At the hybrid DFT (HSE06) level, Ba2CeSbO6 (C2/m) shows a theoretical band gap of 3.2 eV.
According to r2SCAN+U, K2MnCl4 (I212121) has a theoretical band gap of 4.3 eV.
According to DFT (r2SCAN), Fe2Ni2ZnB4 (Immm) has a volume of 9 Å³ per atom.
According to hybrid DFT (HSE06), clinopyroxene LiFeSi2O6 (C2/c) has a theoretical least direct gap of 4.17 eV and a density of 3.40 g/cm³.